Calculated properties

Crystal & Space group & System & Theory & Remark & ⟨d(O–Ga)⟩ over 2 Ga neighbors of the defect O [Å] \\
\hline
zinc-blende GaAs & F-43m & As on Ga's site next to O on As's site, charge -1, Cs symmetry & RPBE at r²SCAN's lattice & may depend on the cell's size and k-points & 1.922 \\